Calculated properties

With mBJ, we obtain for PbTiO₂Se [P4mm] a hole conductivity effective mass (directional harmonic mean) of 0.568 m_e.

Calculations on MgInAlO₄ [R3m] (uniaxial ε_[11̄00] = +2%, ε⊥ = 0) with GGA-PBE (remark: doubtful) yield a hole conductivity effective mass (directional harmonic mean) of 2.772 m_e.